Computed values

compound & case & functional & remark & result \\
\hline
the reaction cyclo[CCHCHCHCH]* → cyclo[CCCHCHCH]* + H* on Al-terminated D023-ZrAl3(110) & - & harmonic transition-state theory on optB88-vdW//rev-vdW-DF2 & the same calculation in rev-vdW-DF2 missed its lab check on barriers & log₁₀ of the forward rate constant kf (s⁻¹) at 200 °C 2.9; log₁₀ of the forward rate constant kf (s⁻¹) at 300 °C 4.6; log₁₀ of the forward rate constant kf (s⁻¹) at 400 °C 5.8; log10 of the reverse reaction rate per site in s⁻¹ at unit coverages and 300 °C 4.2 \\
the reaction Ru(cymene)(chd)* → Ru(cyclo[C(C(CH3)2)CHCHC(CH3)CHCH])(chd)* + H* on Ru(0001) precovered with 5.7 CO per nm² & 1.59 nm² cell, chd: 1,3-cyclohexadiene, cymene: p-cymene & harmonic transition-state theory on r2SCAN+rVV10//rev-vdW-DF2 & the same calculation in rev-vdW-DF2 missed its lab check on clean surfaces' barriers; may be too fast, as any rise to the separated fragments isn't counted & log₁₀ of the forward rate constant kf (s⁻¹) at 200 °C 8.6; log₁₀ of the forward rate constant kf (s⁻¹) at 300 °C 9.4; log₁₀ of the forward rate constant kf (s⁻¹) at 400 °C 10.0 \\
reaction H2O2* → 2 OH* on Rh(111) precovered with 1.9 (MeCp) per nm² & slab cell with a surface area of 1.57 nm² & harmonic transition-state theory on rev-vdW-DF2 & this method missed its lab check on clean surfaces' barriers & log₁₀ of the forward rate constant kf (s⁻¹) at 200 °C 12.7; log₁₀ of the forward rate constant kf (s⁻¹) at 300 °C 12.8; log₁₀ of the forward rate constant kf (s⁻¹) at 400 °C 12.8; log10 of the reverse reaction rate per site in s⁻¹ at unit coverages and 300 °C -10.8 \\
Mo(N(CH3)2)4* → Mo(CH3NCH2)(N(CH3)2)3* + H* on Mo(110) with 9.1 CO nm⁻² preadsorbed & slab cell with a surface area of 1.75 nm² & harmonic transition-state theory on RPBE//rev-vdW-DF2 & may be too fast, as any rise to the separated fragments isn't counted & log₁₀ of the forward rate constant kf (s⁻¹) at 200 °C 8.7; log₁₀ of the forward rate constant kf (s⁻¹) at 300 °C 9.5; log₁₀ of the forward rate constant kf (s⁻¹) at 400 °C 10.1 \\
surface step Pt(COD)* + O* → Pt(cyclo[CH2CH2CHCHCH2CHCHCH])* + OH* on Pt(111) & cod: 1,5-cyclooctadiene & harmonic transition-state theory on RPBE//rev-vdW-DF2 & - & log10 of the forward rate constant in s⁻¹ at 200 °C, per site at unit coverages -0.8; log10 of the forward rate constant in s⁻¹ at 300 °C, per site at unit coverages 1.6; log10 of the forward rate constant in s⁻¹ at 400 °C, per site at unit coverages 3.4; log10 of the reverse reaction rate per site in s⁻¹ at unit coverages and 300 °C 8.7 \\
reaction Si2Cl6* → SiCl2SiCl3* + Cl* on Si-terminated tetragonal MoSi2(112) precovered with 3.0 (Cp) per nm² & slab cell with a surface area of 1.65 nm² & harmonic transition-state theory on r2SCAN+rVV10//rev-vdW-DF2 & the same calculation in rev-vdW-DF2 missed its lab check on clean surfaces' barriers; the layer rearranges into a higher form than its reference, and a lower one may exist; the search may have missed a lower arrangement of the layer; may be too fast, as any rise to the separated fragments isn't counted & log₁₀ of the forward rate constant kf (s⁻¹) at 200 °C 1.2; log₁₀ of the forward rate constant kf (s⁻¹) at 300 °C 3.3; log₁₀ of the forward rate constant kf (s⁻¹) at 400 °C 4.8; log10 γ (reaction probability per gas-phase collision with the surface, no blocking by the layer, 300 °C) -8.5 \\
Al(acac)Cl* → AlCl* + acac* on the Al/Ru-terminated RuAl(110) surface & acac: acetylacetonate & harmonic transition-state theory on RPBE//rev-vdW-DF2 & DFT didn't follow the whole path & log₁₀ of the forward rate constant kf (s⁻¹) at 200 °C 7.0; log₁₀ of the forward rate constant kf (s⁻¹) at 300 °C 8.3; log₁₀ of the forward rate constant kf (s⁻¹) at 400 °C 9.1; log10 of the reverse reaction rate per site in s⁻¹ at unit coverages and 300 °C 10.8 \\
surface reaction Al(N(CH3)2)Cl(ads) → Al(N(CH3)2)(ads) + Cl(ads) on NiAl(100) with Al termination & - & harmonic transition-state theory on optB88-vdW//rev-vdW-DF2 & the same calculation in rev-vdW-DF2 missed its lab check on barriers & log₁₀ of the forward rate constant kf (s⁻¹) at 200 °C 6.7; log₁₀ of the forward rate constant kf (s⁻¹) at 300 °C 7.6; log₁₀ of the forward rate constant kf (s⁻¹) at 400 °C 8.3; log10 of the reverse reaction rate per site in s⁻¹ at unit coverages and 300 °C 7.9 \\
the reaction CH3CH(CH3)OH* → CH3CH(CH3)O* + H* on Ir(111) precovered with 1.9 hfac per nm² & 1.61 nm² cell, hfac: hexafluoroacetylacetonate & harmonic transition-state theory on RPBE//rev-vdW-DF2 & may be too fast, as any rise to the separated fragments isn't counted; the reactant is unbound in this method, so this means little & log₁₀ of the forward rate constant kf (s⁻¹) at 200 °C 9.2; log₁₀ of the forward rate constant kf (s⁻¹) at 300 °C 10.0; log₁₀ of the forward rate constant kf (s⁻¹) at 400 °C 10.5 \\
cleavage of AlH2Cl* into AlH2* and Cl* on Al/Cu-terminated η2-CuAl(001) (setting with b shortest and a longest) & - & harmonic transition-state theory on optB88-vdW//rev-vdW-DF2 & the same calculation in rev-vdW-DF2 missed its lab check on barriers & log₁₀ of the forward rate constant kf (s⁻¹) at 200 °C 9.8; log₁₀ of the forward rate constant kf (s⁻¹) at 300 °C 10.2; log₁₀ of the forward rate constant kf (s⁻¹) at 400 °C 10.5; log10 of the reverse reaction rate per site in s⁻¹ at unit coverages and 300 °C 10.0; log10 of the reaction probability per gas-surface collision at 300 °C 0.0 \\
surface decomposition of CH2C(CH)CH2* to CH2C(C)CH2* + H* on the Al termination of Ni2Al3(10-11) & - & harmonic transition-state theory on r2SCAN+rVV10//rev-vdW-DF2 & the same calculation in rev-vdW-DF2 missed its lab check on barriers & log₁₀ of the forward rate constant kf (s⁻¹) at 200 °C -3.5; log₁₀ of the forward rate constant kf (s⁻¹) at 300 °C -0.5; log₁₀ of the forward rate constant kf (s⁻¹) at 400 °C 1.6; log10 of the reverse reaction rate per site in s⁻¹ at unit coverages and 300 °C -1.4 \\
the reaction SiH2Cl2* → SiHCl2* + H* on Si-terminated CoSi2(111) precovered with 1.8 PF3 per nm² & 1.12 nm² cell & harmonic transition-state theory on r2SCAN+rVV10//rev-vdW-DF2 & the same calculation in rev-vdW-DF2 missed its lab check on clean surfaces' barriers & log₁₀ of the forward rate constant kf (s⁻¹) at 200 °C 7.2; log₁₀ of the forward rate constant kf (s⁻¹) at 300 °C 8.0; log₁₀ of the forward rate constant kf (s⁻¹) at 400 °C 8.6; log10 of the reverse reaction rate per site in s⁻¹ at unit coverages and 300 °C -1.7; log10 γ (reaction probability per gas-phase collision with the surface, no blocking by the layer, 300 °C) -4.3 \\
reaction Hf(MeCp)* → Hf(cyclo[C(CH2)CHCHCHCH])* + H* on Si-terminated HfSi(210) (axes b < c < a) & - & harmonic transition-state theory on rev-vdW-DF2 & this method missed its lab check on barriers; the barrier may be too low, as DFT didn't follow the whole path & log₁₀ of the forward rate constant kf (s⁻¹) at 200 °C 6.0; log₁₀ of the forward rate constant kf (s⁻¹) at 300 °C 7.1; log₁₀ of the forward rate constant kf (s⁻¹) at 400 °C 7.8; log10 of the reverse reaction rate per site in s⁻¹ at unit coverages and 300 °C 7.4 \\
the reaction CoH(PF3)4* → Co(PF3)4* + H* on Co/Si-terminated CoSi(100) precovered with 3.8 I per nm² & 1.56 nm² cell & harmonic transition-state theory on RPBE//rev-vdW-DF2 & the search may have missed a lower arrangement of the layer; may be too fast, as any rise to the separated fragments isn't counted; the reactant is unbound in this method, so this means little & log₁₀ of the forward rate constant kf (s⁻¹) at 200 °C -1.4; log₁₀ of the forward rate constant kf (s⁻¹) at 300 °C 1.0; log₁₀ of the forward rate constant kf (s⁻¹) at 400 °C 2.7 \\
dissociation of adsorbed Co(CO)3(NO) into adsorbed Co(CO)2(NO) and CO on the Al/Co-terminated CoAl(110) surface bearing 2.2 CH3CH(CH2)CH3 per nm² & slab cell with a surface area of 0.91 nm² & harmonic transition-state theory on r2SCAN+rVV10//rev-vdW-DF2 & the same calculation in rev-vdW-DF2 missed its lab check on clean surfaces' barriers; an adsorbed state may be short-lived; it may split as it lands; the saddle is mainly another motion than the bond's breaking; the slab's lower magnetic state isn't used; may be too fast, as any rise to the separated fragments isn't counted & log₁₀ of the forward rate constant kf (s⁻¹) at 200 °C 12.4; log₁₀ of the forward rate constant kf (s⁻¹) at 300 °C 12.5; log₁₀ of the forward rate constant kf (s⁻¹) at 400 °C 12.5 \\
the reaction MoO2Br2* + SiH3* → MoO2Br* + SiH3Br* on Si-terminated Mo5Si3(110) & - & harmonic transition-state theory on r2SCAN+rVV10//rev-vdW-DF2 & the same calculation in rev-vdW-DF2 missed its lab check on barriers; a much lower path may exist; further bonds break past the saddle & log10 of the forward rate constant in s⁻¹ at 200 °C, per site at unit coverages -11.0; log10 of the forward rate constant in s⁻¹ at 300 °C, per site at unit coverages -6.7; log10 of the forward rate constant in s⁻¹ at 400 °C, per site at unit coverages -3.6; log10 of the reverse reaction rate per site in s⁻¹ at unit coverages and 300 °C -5.1 \\
reaction Ta(Cp)* + H* → Ta* + CpH* on N-terminated ε-TaN(10-11) & - & harmonic transition-state theory on optB88-vdW//rev-vdW-DF2 & the same calculation in rev-vdW-DF2 missed its lab check on barriers; only an estimate, as no saddle converged & log10 of the forward rate constant in s⁻¹ at 200 °C, per site at unit coverages -30.3; log10 of the forward rate constant in s⁻¹ at 300 °C, per site at unit coverages -22.5; log10 of the forward rate constant in s⁻¹ at 400 °C, per site at unit coverages -17.1; log10 of the reverse reaction rate per site in s⁻¹ at unit coverages and 300 °C -3.9 \\
reaction Ni(tmeda)Cl* → Ni(tmeda)* + Cl* on Ni(111) & tmeda: tetramethylethylenediamine & harmonic transition-state theory on r2SCAN+rVV10//rev-vdW-DF2 & the same calculation in rev-vdW-DF2 missed its lab check on barriers & log₁₀ of the forward rate constant kf (s⁻¹) at 200 °C 11.7; log₁₀ of the forward rate constant kf (s⁻¹) at 300 °C 11.8; log₁₀ of the forward rate constant kf (s⁻¹) at 400 °C 11.9; log10 of the reverse reaction rate per site in s⁻¹ at unit coverages and 300 °C 10.9 \\
elementary step SiCl3OC(CH3)(CHC(CH3)(O))(ads) → SiCl2OC(CH3)(CHC(CH3)(O))(ads) + Cl(ads) on ScSi(010) with Sc/Si termination, indexed with axes c < a < b & - & harmonic transition-state theory on rev-vdW-DF2 & this method missed its lab check on barriers; a lower, chelated state may have been missed; it probably has a faster way to split & log₁₀ of the forward rate constant kf (s⁻¹) at 200 °C 12.5; log₁₀ of the forward rate constant kf (s⁻¹) at 300 °C 12.6; log₁₀ of the forward rate constant kf (s⁻¹) at 400 °C 12.7 \\
reaction Ti(N(CH3)2)2Cl2* → Ti(CH3NCH2)(N(CH3)2)Cl2* + H* on Al-terminated γ-TiAl(110) precovered with 17.5 Al per nm² & slab cell with a surface area of 1.37 nm² & harmonic transition-state theory on r2SCAN+rVV10//rev-vdW-DF2 & the same calculation in rev-vdW-DF2 missed its lab check on clean surfaces' barriers; the energy of spin polarization is rev-vdW-DF2's; the barrier may be too high, as the path starts above the reactants' lowest state; the barrier may be too low, as DFT didn't follow the whole path; the slab's lower magnetic state isn't used; may be too fast, as any rise to the separated fragments isn't counted & log₁₀ of the forward rate constant kf (s⁻¹) at 200 °C 5.4; log₁₀ of the forward rate constant kf (s⁻¹) at 300 °C 6.8; log₁₀ of the forward rate constant kf (s⁻¹) at 400 °C 7.7 \\
the reaction AlClI* → AlI* + Cl* on Al/Cu-terminated θ-CuAl2(101) & - & harmonic transition-state theory on optB88-vdW//rev-vdW-DF2 & the same calculation in rev-vdW-DF2 missed its lab check on barriers; the surface itself rearranges & log₁₀ of the forward rate constant kf (s⁻¹) at 200 °C 7.9; log₁₀ of the forward rate constant kf (s⁻¹) at 300 °C 8.7; log₁₀ of the forward rate constant kf (s⁻¹) at 400 °C 9.2; log10 of the reverse reaction rate per site in s⁻¹ at unit coverages and 300 °C 9.3 \\
the reaction H2* → 2 H* on Si-terminated tetragonal WSi2(112) precovered with 8.0 Cl per nm² & 1.24 nm² cell & harmonic transition-state theory on r2SCAN+rVV10//rev-vdW-DF2 & the same calculation in rev-vdW-DF2 missed its lab check on clean surfaces' barriers; the surface itself rearranges; the layer has a lower arrangement that the search missed; may include a further rebuilding of the surface; the saddle is mainly another motion than the bond's breaking & log₁₀ of the forward rate constant kf (s⁻¹) at 200 °C 3.5; log₁₀ of the forward rate constant kf (s⁻¹) at 300 °C 4.7; log₁₀ of the forward rate constant kf (s⁻¹) at 400 °C 5.5 \\
reaction Hf(N(CH3)2)2(NH3)(Cp)* → Hf(HN(CH3)2)(N(CH3)2)(NH2)(Cp)* on Hf/N-terminated HfN(100) & - & harmonic transition-state theory on r2SCAN+rVV10//rev-vdW-DF2 & the same calculation in rev-vdW-DF2 missed its lab check on barriers; a much lower path may exist; further bonds break past the saddle & log₁₀ of the forward rate constant kf (s⁻¹) at 200 °C -0.1; log₁₀ of the forward rate constant kf (s⁻¹) at 300 °C 2.3; log₁₀ of the forward rate constant kf (s⁻¹) at 400 °C 3.9; decadic logarithm of the backward rate coefficient in s⁻¹ at 300 °C -5.3 \\
surface reaction Ti(CH3)Cl3(ad) → Ti(CH2)Cl3(ad) + H(ad) on the Si termination of C54-TiSi2(111) in the presence of 5.9 preadsorbed I atoms per nm² & slab cell with a surface area of 1.36 nm² & harmonic transition-state theory on optB88-vdW//rev-vdW-DF2 & the same calculation in rev-vdW-DF2 missed its lab check on clean surfaces' barriers; an adsorbed state may be short-lived; the layer has a lower arrangement that the search missed; the surface itself rearranges; may be too fast, as any rise to the separated fragments isn't counted & log₁₀ of the forward rate constant kf (s⁻¹) at 200 °C -7.4; log₁₀ of the forward rate constant kf (s⁻¹) at 300 °C -4.1; log₁₀ of the forward rate constant kf (s⁻¹) at 400 °C -1.7 \\
the reaction Al(CH3)3* → Al(CH3)2* + CH3* on Al-terminated Al3Ta(110) precovered with 7.2 Br per nm² & 1.4 nm² cell & harmonic transition-state theory on r2SCAN+rVV10//rev-vdW-DF2 & the same calculation in rev-vdW-DF2 missed its lab check on clean surfaces' barriers; the surface itself rearranges; the layer rearranges into a lower form than its reference; the layer has a lower arrangement that the search missed; counts from the reactant's rearranged layer; may include a further rebuilding of the surface & log₁₀ of the forward rate constant kf (s⁻¹) at 200 °C 5.3; log₁₀ of the forward rate constant kf (s⁻¹) at 300 °C 6.3; log₁₀ of the forward rate constant kf (s⁻¹) at 400 °C 7.1 \\
SiHCl3* → SiCl3* + H* step on PtSi(011) with Si termination, axes b < a < c, and 5.1 F per nm² preadsorbed & slab cell with a surface area of 1.58 nm² & harmonic transition-state theory on rev-vdW-DF2 & this method missed its lab check on clean surfaces' barriers; may be too fast, as any rise to the separated fragments isn't counted & log₁₀ of the forward rate constant kf (s⁻¹) at 200 °C 3.6; log₁₀ of the forward rate constant kf (s⁻¹) at 300 °C 5.0; log₁₀ of the forward rate constant kf (s⁻¹) at 400 °C 6.0; log10 γ (reaction probability per gas-phase collision with the surface, no blocking by the layer, 300 °C) -8.5 \\
reaction Si2H6* → SiH3SiH2* + H* on Si-terminated NiSi2(111) precovered with 7.8 CO per nm² & slab cell with a surface area of 1.15 nm² & harmonic transition-state theory on r2SCAN+rVV10//rev-vdW-DF2 & the same calculation in rev-vdW-DF2 missed its lab check on clean surfaces' barriers; the surface itself rearranges; the layer rearranges into a lower form than its reference; the layer has a lower arrangement that the search missed; counts from the reactant's rearranged layer; the top may be too high, as its layer is in a higher form than the reactant's; the layer is metastable; only an estimate, as no saddle converged & log₁₀ of the forward rate constant kf (s⁻¹) at 200 °C 5.6; log₁₀ of the forward rate constant kf (s⁻¹) at 300 °C 6.7; log₁₀ of the forward rate constant kf (s⁻¹) at 400 °C 7.4 \\
splitting of H2* into 2 H* on Al-terminated Al3Ti(110) with Al precoverage of 17.1 per nm² & slab cell with a surface area of 1.4 nm² & harmonic transition-state theory on optB88-vdW//rev-vdW-DF2 & the same calculation in rev-vdW-DF2 missed its lab check on clean surfaces' barriers; DFT didn't follow the whole path & log₁₀ of the forward rate constant kf (s⁻¹) at 200 °C 0.3; log₁₀ of the forward rate constant kf (s⁻¹) at 300 °C 1.9; log₁₀ of the forward rate constant kf (s⁻¹) at 400 °C 3.1; log10 of the reverse reaction rate per site in s⁻¹ at unit coverages and 300 °C 6.4; log10 of the reaction probability per gas-surface collision at 300 °C -9.2 \\